- VTaCu$_{6}$Te$_{8}$ [No. 115], ε$_{biax}$ = +1% in the (110) plane: r²SCAN direction-averaged hole mass m$_{h}$ (harmonic mean) 0.436 m0, energy relative to the unstrained structure 0.963 meV per atom, mean biaxial stress (tension positive) 0.675 GPa
- TiAgB [P-3m1]: HSE06 (remark: doubtful: it includes the strain energy of another functional's geometry) E$_{f}$ -0.53 eV atom⁻¹
- FeBaS$_{2}$O$_{8}$ [No. 164], under uniaxial strain of +0.75% in the [0001] direction: r2SCAN+rVV10 largest local spin magnetic moment μ$_{spin}$ 3.609 μB
- GeH3BCl5PSi [P21/m], at 1 GPa: LDA (remark: doubtful) direction-averaged hole mass m$_{h}$ (harmonic mean) 1.652 m0
- C6F8O4 [P-1], +3% uniaxial strain along [100]: GLLB-SC computed E$_{g}$ 5.06 eV
- MgAl2B6 [P6/mmm]: r²SCAN N(E) within ~0.2 eV of E$_{F}$ 0.084 states/eV per atom
- C$_{2}$H$_{7}$N$_{3}$O$_{2}$ [No. 2], at p = 4 GPa: HSEsol computed smallest valence-to-conduction band gap at the same k-point 4.930 eV
- SnGaYSi [No. 123], (110) in-plane biaxial strain of +3%, no out-of-plane cell relaxation: r²SCAN ⟨d$_{NN}$⟩ 2.917 Å, shortest Sn nearest-neighbour distance 3.049 Å, largest Sn–ligand distance in the first coordination shell 3.652 Å
- Ga$_{2}$Cu$_{2}$La [No. 129]: PET-OMat-S (machine-learned potential) G$_{VRH}$ 22.54 GPa, Hill-averaged Young's modulus 61.97 GPa, elastic constant C$_{11}$ 136.8 GPa, elastic constant C$_{12}$ 39.91 GPa, elastic constant C$_{13}$ 70.97 GPa, elastic constant C$_{33}$ 104.4 GPa
- SnZrSe$_{2}$S$_{2}$ [No. 81], ε$_{biax}$ = +1.6% in the (110) plane: SevenNet-0 (machine-learned potential) energy relative to the unstrained structure 0.899 meV per atom, mean biaxial stress (tension positive) 0.277 GPa
- CoW$_{4}$Nb$_{5}$ [No. 123]: AM05 computed E$_{g}$ 0.00 eV
- 6R-TaS2 [R3m], -4.5% biaxial strain in the (0001) plane, other dimensions held: r2SCAN+D3(BJ) ⟨d$_{NN}$⟩ 2.432 Å, shortest S nearest-neighbour distance 2.430 Å, largest S–ligand distance in the first coordination shell 2.435 Å
- NbCo2Si [Fm-3m]: HSE06 magnetic moment 0.75 μ_B/atom
- CuV$_{2}$ [No. 69], ε$_{biax}$ = +0.8% in the (001) plane: r²SCAN largest V–ligand distance in the first coordination shell 3.196 Å, strain perpendicular to the (001) plane -0.782 %
- NiCs$_{2}$F$_{4}$ [No. 139]: r²SCAN Debye temperature from elastic wave velocities 235.8 K
- Zn$_{6}$MgS$_{6}$Se [No. 160], ε$_{biax}$ = +2% in the (0001) plane: PBEsol direction-averaged hole mass m$_{h}$ (harmonic mean) 0.426 m0, energy relative to the unstrained structure 6.629 meV per atom, mean biaxial stress (tension positive) 2.725 GPa
- Ni$_{8}$Pt$_{2}$Co [No. 12]: HSE06 computed E$_{g}$ 0.00 eV
- MoLi$_{2}$F$_{6}$ [No. 149], (0001) in-plane biaxial strain of -1.5%, no out-of-plane cell relaxation: rSCAN magnetic moment 0.22 μ_B/atom
- Hf$_{2}$VSeS$_{5}$ [No. 8], at p = 1 GPa: rVV10 magnetic moment 0.11 μ_B/atom
- Pt5Ni4Ag [P4/mmm]: EAM (force field) K$_{0}$ 198 GPa
- MoNbS$_{4}$ [No. 160], [11-20], [1-100] shear strain component = +1.5%: r2SCAN+D3(BJ) N(E) within ~0.2 eV of E$_{F}$ 0.439 states/eV per atom, energy relative to the unstrained structure 0.922 meV per atom, σ$_{shear}$ 1.072 GPa
- Au$_{5}$Mo [No. 10]: r²SCAN computed E$_{g}$ 0.00 eV
- Fe$_{5}$BGe$_{2}$ [No. 140], ε$_{biax}$ = +1% in the (100) plane: PET-OMat-S (machine-learned potential) energy relative to the unstrained structure 1.493 meV per atom, mean biaxial stress (tension positive) 2.082 GPa
- C$_{18}$H$_{16}$O$_{4}$S$_{2}$ [No. 14]: LDA direction-averaged hole mass m$_{h}$ (harmonic mean) 2.691 m0